| formula | space group | system | theory | remark | result |
|---|---|---|---|---|---|
| hydroxylated (-111) surface of monoclinic ZrO$_2$ with 4.5 bridging OH groups per nm² | - | C atom (bonded to 2 H, N and C; one of 4 alike) of intact adsorbed SiH2(NEt2)2, surface concentration Γ = 0.75 nm⁻² | HSE06 ΔSCF on r2SCAN+rVV10 geometries | not checked against measurements; a bond of the surface opens | shift in C 1s binding energy relative to C bonded to 2 H, N and C in gas-phase SiH2(NEt2)2 (BDEAS) -1.22 eV |
| bare (010)-oriented β-Ga$_2$O$_3$ surface | - | C atom (bonded to 3 H and N; one of 2 alike) of intact adsorbed SiMe3(NMe2), surface concentration Γ = 0.73 nm⁻² | PBEsol ΔSCF on r2SCAN+rVV10 geometries | not checked against measurements; the surface is metastable, as it has a lower form | C 1s CLS (reference: C bonded to 3 H and 1 N in gaseous TMSDMA) 0.39 eV |
| hydroxylated monoclinic HfO2(-111), with 2.3 terminal OH and 2.3 bridging OH per nm² | - | C atom (in C3H7AlO; bonded to H, O and 2 C) of the adsorbed product of the step O-H* + O-AlMe(OiPr)* → (O)2Al(OiPr)* + CH4 (earlier: AlMe2(OiPr) monomer binds at O-H and loses Me as CH4), coverage 0.76 per nm² | HSE06 ΔSCF on r2SCAN+rVV10 geometries | not checked against measurements; the product may have lower forms | E$_B$(C 1s) − E$_B$(C 1s of C bonded to H, O and 2 C in gaseous AlMe2(OiPr)) -0.39 eV |
| bare (0001)-oriented β-Si$_3$N$_4$ surface | - | C atom (bonded to 3 C and N; C-C 1.53 Å, C-N 1.56 Å) of intact adsorbed SiH2(NHtBu)2, surface concentration Γ = 0.67 nm⁻² | PBEsol ΔSCF on r2SCAN+rVV10 geometries | not checked against measurements; the surface is metastable, as it has a lower form; partly dissociated, with a bond stretched by over 18%; at best metastable, as a reacted form is lower | core-level C 1s binding-energy shift (relative to C bonded to N and 3 C in gaseous SiH2(NHtBu)2) 0.68 eV |
| bare Ni(111) | - | C atom (in C6H5CoO; bonded to H, 2 C and Co; one of 5 alike) of the adsorbed product of the step CoCp(CO)2 → Co(C5H5)(CO)* + CO*, coverage 1.20 per nm² | RPBE ΔSCF on r2SCAN+rVV10 geometries | not checked against measurements; the product may have lower forms | core-level C 1s binding-energy shift (relative to C bonded to H, 2 C and Co in gaseous CoCp(CO)2, after adding the adsorbate-free surface's work function) -1.85 eV |
| GaN(10-10), with one F on each top Ga and one H on each top N | - | C atom (in C3H9Si; bonded to 3 H and Si; one of 3 alike) of reacted SiMe3Cl (split into C3H9FSi (with F from the slab, with no bond to the surface) and Cl (on Ga)), coverage 1.01 per nm² | r2SCAN ΔSCF on r2SCAN+rVV10 geometries | not checked against measurements; other products may be lower | ΔBE(C 1s) vs. C bonded to 3 H and 1 Si in Me3SiCl(g) -0.26 eV; initial-state contribution to the C 1s core-level binding-energy shift relative to C bonded to 3 H and Si in gaseous SiMe3Cl 0.56 eV; final-state component of the C 1s XPS shift relative to C with 3 H and Si neighbors in gaseous chlorotrimethylsilane -0.82 eV |
| clean α-Al$_2$O$_3$(1-102) | - | C atom (bonded to H and 2 C) of intact adsorbed acetylacetone (enol), surface concentration Γ = 0.82 nm⁻² | HSE06 ΔSCF on r2SCAN+rVV10 geometries | not checked against measurements; at best metastable, as a reacted form is lower | chemical shift ΔE$_b$ of the C 1s photoelectron line, taking C attached to H and 2 other C in gaseous acetylacetone as zero 0.77 eV |
| clean Ta(110) surface | - | C atom (bonded to 3 H and Si; one of 3 alike) of intact adsorbed SiMe3(NMe2), surface concentration Γ = 0.81 nm⁻² | r2SCAN ΔSCF on r2SCAN+rVV10 geometries | not checked against measurements; the hole is probably overscreened in this small cell; a charge-transfer final state, so the main line may lie higher | core-level C 1s binding-energy shift (relative to C bonded to 3 H and Si in gaseous SiMe3(NMe2), after adding the adsorbate-free surface's work function) 0.52 eV; final-state contribution to the C 1s core-level shift relative to C bonded to 3 H and Si in gas-phase SiMe3(NMe2) (work function of the adsorbate-free surface added) -1.38 eV |
| OH-terminated bixbyite In$_2$O$_3$(111) with a bridging OH density of 3.4 nm⁻² | - | C atom (in C5HF6O2; bonded to 3 F and C; C-F 1.33 to 1.37 Å, C-C 1.54 Å) of reacted hexafluoroacetylacetone (enol) (split into C5HF6O2 (on In) and H (on O)), surface concentration Γ = 0.56 nm⁻² | HSE06 ΔSCF on r2SCAN+rVV10 geometries | not checked against measurements; other products may be lower; less sure, as electrons probably drifted into a level that the hole pulls down | C 1s XPS chemical shift vs. gas-phase Hhfac (reference C bound to 3 F and C, heavy-neighbor distances 1.32, 1.34, 1.35 and 1.54 Å) -1.69 eV |
| α-cristobalite SiO2(101) with 2.4 OSiMe3 and 2.4 OH per nm² | - | C atom (in a molecule with no bond to the surface; bonded to 2 H, N and C; one of 8 alike) of intact adsorbed Hf(NEt2)4, coverage 0.61 per nm² | r2SCAN ΔSCF on r2SCAN+rVV10 geometries | not checked against measurements; one of several forms of this termination | core-level C 1s binding-energy shift (relative to C bonded to 2 H, N and C in gaseous Hf(NEt2)4, a mean over 8 such atoms) -0.67 eV; initial-state part of the C 1s shift (relative to C bonded to 2 H, N and C in gaseous Hf(NEt2)4, a mean over 8 such atoms) -0.13 eV; final-state (screening) part of the C 1s shift (relative to C bonded to 2 H, N and C in gaseous Hf(NEt2)4, a mean over 8 such atoms) -0.54 eV |
| bare cubic TaN(100), distorted | - | C atom (bonded to 3 H and Pt; C-Pt 2.03 Å) of intact adsorbed Pt(MeCp)Me3, coverage 0.65 per nm² | RPBE ΔSCF on r2SCAN+rVV10 geometries | not checked against measurements; the thin slab distorts; the surface is metastable, as it has a lower form; partly dissociated, with a bond stretched by over 18%; the slab is probably too thin, so it may be 0.4 eV off | C 1s BE shift (adsorbate-free surface WF added, ref. C bonded to 3 H and Pt in MeCpPtMe3 gas) -1.50 eV |
| gallium arsenide | - | substitutional C impurity at the As site paired with a substitutional Se impurity at the As site, charge 0, atom: C with 4 Ga at 2.02 to 2.06 Å, part of the defect | r2SCAN ΔSCF | such values missed their lab check; one k-point can split like atoms by about 0.3 eV | C 1s XPS chemical shift vs. C on the As site (q = -1) 0.29 eV; initial-state contribution to the C 1s core-level shift relative to substitutional C on the As site in charge state -1 0.29 eV; final-state component of the C 1s CLS (vs. C_As with q = -1) 0.00 eV |
| clean Co(0001) surface | - | C atom (bonded to O, and to 3 Co of the surface) of intact adsorbed CO, surface concentration Γ = 1.19 nm⁻² | RPBE ΔSCF on r2SCAN+rVV10 geometries | not checked against measurements | C 1s BE shift (after adding the work function of the surface without adsorbates, reference: C attached to O in CO vapor) -6.21 eV |
| bare C54-phase TiSi$_2$(001) | - | C atom (in C2H6ClSi; bonded to 3 H and Si; one of 2 alike) of reacted SiMe2Cl2 (split into C2H6ClSi (on Si and Ti) and Cl (on Ti)), surface concentration Γ = 0.64 nm⁻² | PBEsol ΔSCF on r2SCAN+rVV10 geometries | not checked against measurements; the thin slab distorts; the surface is metastable, as it has a lower form; other products may be lower | core-level C 1s binding-energy shift (relative to C bonded to 3 H and Si in gaseous SiMe2Cl2, after adding the adsorbate-free surface's work function) -2.10 eV |
| clean Ru(0001) surface | - | C atom (bonded to 2 H, O and C; one of 3 alike) of intact adsorbed (3-aminopropyl)triethoxysilane, surface concentration Γ = 0.63 nm⁻² | r2SCAN ΔSCF on r2SCAN+rVV10 geometries | not checked against measurements | core-level C 1s binding-energy shift (relative to C bonded to 2 H, O and C in gaseous APTES, after adding the adsorbate-free surface's work function) -0.19 eV; initial-state part of the C 1s shift (relative to C bonded to 2 H, O and C in gaseous APTES, after adding the adsorbate-free surface's work function) 2.16 eV; final-state (screening) part of the C 1s shift (relative to C bonded to 2 H, O and C in gaseous APTES, after adding the adsorbate-free surface's work function) -2.35 eV |
| bare MgO(100) | - | C atom (bonded to 3 H and N; one of 8 alike) of intact adsorbed Zr(NMe2)4, coverage 0.71 per nm² | HSE06 ΔSCF on r2SCAN+rVV10 geometries | not checked against measurements | C 1s XPS binding-energy shift referenced to the 8-atom mean for C bonded to 3 H and N in gaseous Zr[N(CH3)2]4 -0.85 eV |
| Si0.5Ge0.5(100)-(2×1), with one Cl on each dimer atom | - | C atom (in C2H6Al; bonded to 3 H and Al; one of 2 alike) of reacted AlMe3 (split into C2H6AlCl (with Cl from the slab, on Cl) and CH3 (on Si)), coverage 0.82 per nm² | r2SCAN ΔSCF on r2SCAN+rVV10 geometries | not checked against measurements; one random arrangement of the alloy; other products may be lower | C 1s CLS (reference: C bonded to 3 H and Al in TMAl gas) -0.99 eV; ΔBE_initial(C 1s) vs. C bonded to 3 H and Al in AlMe3(g) 0.44 eV; C 1s CLS final-state contribution (ref. C bonded to 3 H and Al, gaseous TMA) -1.43 eV |
| clean Cu(111) surface | - | C atom (bonded to 2 H and 2 C; one of 2 alike) of intact adsorbed BuNH2, surface concentration Γ = 1.14 nm⁻² | RPBE ΔSCF on r2SCAN+rVV10 geometries | not checked against measurements; the hole is probably overscreened in this small cell | core-level C 1s binding-energy shift (relative to C bonded to 2 H and 2 C in gaseous BuNH2, a mean over 2 such atoms, after adding the adsorbate-free surface's work function) -0.67 eV |
| clean W(110) surface | - | C atom (bonded to 2 H, C and Al, and to W of the surface; C-C 1.52 Å, C-Al 2.16 Å, C-surface W 2.44 Å) of intact adsorbed AlEt3, surface concentration Γ = 0.88 nm⁻² | RPBE ΔSCF on r2SCAN+rVV10 geometries | not checked against measurements; at best metastable, as a reacted form is lower | core-level C 1s binding-energy shift (relative to C bonded to 2 H, C and Al in gaseous AlEt3, after adding the adsorbate-free surface's work function) -0.43 eV |
| hydroxylated rutile SnO$_2$(110) with terminal OH groups at 4.7 per nm² and bridging OH groups at 4.7 per nm² | - | C atom (in CHO2; bonded to H and 2 O) of the adsorbed product of the step OH* + HCOOH → O2CH* + H2O, surface concentration Γ = 0.78 nm⁻² | HSE06 ΔSCF on r2SCAN+rVV10 geometries | not checked against measurements; the product may have lower forms; less sure, as electrons probably drifted into a level that the hole pulls down | C 1s core-electron binding energy shift (ΔCEBE) from C attached to H and 2 O in gaseous HCOOH -1.66 eV |
| SiO2 on the polar faces of 4H-SiC (model 4) | - | C atom (bonded to 1 C at 1.65 Å and 3 Si at 1.89 to 2.00 Å; 2.1 Å from the defect's centre; 1.3 Å into the 4H-SiC from the interface at the Si face (0001) of 4H-SiC) at a regular C-C bond with added 2 F (charge -2; 0.2 Å into the amorphous SiO2 from the interface at the Si face (0001) of 4H-SiC) in a stack | r2SCAN ΔSCF on HSE06 geometries | atoms' shifts narrowly missed their lab check; one small model of the interface; the passivant doesn't stay bonded at the defect | ΔE$_B$(C 1s) relative to the mean E$_B$ inside the 4H-SiC without the defect -0.44 eV |
| clean Mo(110) surface | - | C atom (in C11H10Co2O5; bonded to O and Co, and to 3 Mo of the surface; one of 4 alike) of the adsorbed product of the step CCTBA → CO* + C11H10Co2O5* (CCTBA dissociates at its Co-C bond), surface concentration Γ = 0.89 nm⁻² | r2SCAN ΔSCF on r2SCAN+rVV10 geometries | not checked against measurements; the product may have lower forms | core-level C 1s binding-energy shift (relative to C bonded to O and Co in gaseous CCTBA, a mean over 6 such atoms, after adding the adsorbate-free surface's work function) -3.95 eV; initial-state part of the C 1s shift (relative to C bonded to O and Co in gaseous CCTBA, a mean over 6 such atoms, after adding the adsorbate-free surface's work function) -0.54 eV; final-state (screening) part of the C 1s shift (relative to C bonded to O and Co in gaseous CCTBA, a mean over 6 such atoms, after adding the adsorbate-free surface's work function) -3.41 eV |
| clean TiN(100) surface | - | C atom (in C11H10Co2O5; bonded to 2 C and 2 Co) of the adsorbed product of the step CCTBA → CO* + C11H10Co2O5* (CCTBA dissociates at its Co-C bond), surface concentration Γ = 0.86 nm⁻² | PBEsol ΔSCF on r2SCAN+rVV10 geometries | not checked against measurements; the product may have lower forms; a charge-transfer final state, so the main line may lie higher | core-level C 1s binding-energy shift (relative to C bonded to 2 C and 2 Co in gaseous CCTBA, after adding the adsorbate-free surface's work function) -3.15 eV |
| Si(100)-(2×1) with two F atoms per dimer, one at each end | - | C atom (bonded to 3 H and N; C-N 1.45 Å; one of 6 alike) of intact adsorbed Sn(NMe2)4, surface concentration Γ = 0.85 nm⁻² | HSE06 ΔSCF on r2SCAN+rVV10 geometries | not checked against measurements; at best metastable, as a reacted form is lower | ΔBE(C 1s) relative to C bound to 3 H and N in TDMASn vapor 0.93 eV |
| hydroxylated wurtzite ZnO(0001) with a bridging OH density of 5.6 × 10¹⁴ cm⁻² | - | C atom (bonded to 3 H and C; one of 2 alike) of intact adsorbed ZnEt2, surface concentration Γ = 0.92 nm⁻² | r2SCAN ΔSCF on r2SCAN+rVV10 geometries | not checked against measurements; the slab has an unscreened polarization field; at best metastable, as a reacted form is lower; a bond of the surface opens | ΔE$_B$(C 1s) versus C bonded to 3 H and C in ZnEt2 vapour -2.13 eV; initial-state part of the C 1s shift (relative to C bonded to 3 H and C in gaseous ZnEt2) -0.80 eV; final-state (screening) part of the C 1s shift relative to C bonded to 3 H and C in gaseous ZnEt2 -1.33 eV |
| clean Rh(111) surface | - | C atom (in C2H6Al; bonded to 3 H and Al, and to Rh of the surface) of the adsorbed product of the step AlMe3 → AlMe2* + Me*, surface concentration Γ = 1.01 nm⁻² | r2SCAN ΔSCF on r2SCAN+rVV10 geometries | not checked against measurements; the product may have lower forms | ΔBE(C 1s) vs. C bonded to 3 H and Al in AlMe3(g) (adsorbate-free surface work function added) -0.74 eV; initial-state part of the C 1s shift (relative to C bonded to 3 H and Al in gaseous AlMe3, after adding the adsorbate-free surface's work function) 2.31 eV; final-state (screening) part of the C 1s shift (relative to C bonded to 3 H and Al in gaseous AlMe3, after adding the adsorbate-free surface's work function) -3.05 eV |
| bare NiSi(010), in the setting Pnma, whose b is the shortest axis | - | C atom (bonded to 2 H, C and Zn, and to Ni of the surface) of intact adsorbed ZnEt2, coverage 0.44 per nm² | PBEsol ΔSCF on r2SCAN+rVV10 geometries | not checked against measurements; the thin slab distorts; the surface is metastable, as it has a lower form; at best metastable, as a reacted form is lower | core-level C 1s binding-energy shift (relative to C bonded to 2 H, C and Zn in gaseous ZnEt2, after adding the adsorbate-free surface's work function) -1.23 eV |
| HfZrO4 | Pc | C on O's site next to Sc on Hf's site, polar orthorhombic phase, Hf and Zr in alternate (001) planes, charge +1, on the O site with 2 Hf at 2.04 to 2.13 Å and 1 Zr at 2.17 Å, atom: C with 2 O at 1.44 to 1.56 Å, 1 Zr at 2.17 Å, 1 Sc at 2.24 Å and 1 Hf at 2.37 Å, part of the defect | HSE06 ΔSCF on r2SCAN geometries | such values missed their lab check; the ground state's spin is unsure | C 1s XPS chemical shift vs. C on the O site (q = -2) 5.33 eV |
| 4H-silicon carbide | - | interstitial Ni atom, 4H polytype, charge 0, atom: C with 4 Si at 1.82 to 1.97 Å and 1 Ni at 1.98 Å, 2.0 Å from the defect | PBEsol ΔSCF on r2SCAN geometries | such values missed their lab check | ΔE$_B$(C 1s) relative to the same site in the perfect lattice 0.25 eV; C 1s core-level binding energy shift relative to the average over C sites in the perfect crystal 0.28 eV |
| TiO$_2$(001) (anatase, hydroxylated, terminal OH at 4.7 nm⁻²) | - | C atom (in C7H18NSi, which has no bond to the surface; bonded to 2 H and 2 C; one of 2 alike) of reacted trimethyl(pyrrolidino)silane (turned into C7H18NSi (with H from the slab, with no bond to the surface)), surface concentration Γ = 0.78 nm⁻² | HSE06 ΔSCF on r2SCAN+rVV10 geometries | not checked against measurements; the real surface's full reconstruction is left out; other products may be lower | core-level C 1s binding-energy shift (relative to C bonded to 2 H and 2 C in gaseous SiMe3(NC4H8)) 0.59 eV |
| Pt(111), with a quarter layer of O in fcc hollows (2×2) | - | C atom (in C5H4N; bonded to H and 2 C; 3.1 Å above the adsorbate-free surface's top heavy atom; one of 2 alike) of reacted pyridine (split into C5H4N (on O and Pt) and H (on Pt)), coverage 0.94 per nm² | RPBE ΔSCF on r2SCAN+rVV10 geometries | not checked against measurements; other products may be lower | core-level C 1s binding-energy shift (relative to C bonded to H and 2 C in gaseous pyridine, the lower in binding energy of 2 such, after adding the adsorbate-free surface's work function) -1.19 eV |
| a-Si$_2$N$_2$O with 1.7 NH$_2$/nm², 3.4 OH/nm² and 3.4 NH/nm² | - | C atom (bonded to 3 F and C; one of 2 alike) of intact adsorbed hexafluoroacetylacetone (enol), surface concentration Γ = 0.85 nm⁻² | r2SCAN ΔSCF on r2SCAN+rVV10 geometries | not checked against measurements; one small patch, and a learned potential made the glass; the surface is metastable, as it has a lower form; at best metastable, as a reacted form is lower | C 1s core-level shift relative to C bonded to 3 F and C in gas-phase Hhfac, averaged over 2 such atoms -1.57 eV; initial-state part of the C 1s shift (relative to C bonded to 3 F and C in gaseous Hhfac, a mean over 2 such atoms) -0.65 eV; final-state (screening) part of the C 1s shift (relative to C bonded to 3 F and C in gaseous Hhfac, a mean over 2 such atoms) -0.92 eV |